Computed values

formula & space group & case & theory & surface energy per unit area [J/m^2] \\
\hline
A15 Mo$_3$Ga (321) & - & - & DFT (r2SCAN) & 2.99 \\
cadmium polonide (CdPo) & F$\bar{4}$3m, cubic & (100) facet & DFT (r2SCAN) & 0.25 \\
orthorhombic ruthenium ditelluride (010) & - & - & DFT (r2SCAN) & 1.03 \\
intermetallic Ti$_3$Mn$_2$Rh (01$\bar{1}$4) & P$\bar{3}$m1, trigonal & - & DFT (r2SCAN) & 2.28 \\
Ti$_6$ON$_2$ (001) & P4$_2$/mnm, tetragonal & - & r²SCAN+rVV10 & 2.82 \\
intermetallic Fe$_2$Pt$_5$ (101) & C2/c, monoclinic & - & DFT (r2SCAN) & 1.82 \\
Ca3Au3In & Cmcm & (114) surface & DFT (r2SCAN) & 0.70 \\
intermetallic Na$_2$AgIn$_2$ (0001) & R$\bar{3}$m, rhombohedral & - & DFT (r2SCAN) & 0.23 \\
CdAlAsSe (11$\bar{2}$0) & R3m, rhombohedral & - & r²SCAN+rVV10 & 0.23 \\
HfZr15O32 & I-42m & (111) surface & DFT (r2SCAN) & 1.29 \\
lithium rhodium silicide LiRh$_2$Si$_2$ & P4/mbm, tetragonal & (211) facet & DFT-PBEsol & 1.52 \\
LaMnSbO$_6$ (2$\bar{1}$$\bar{1}$2) & P312, trigonal & - & r²SCAN+U & 1.19 \\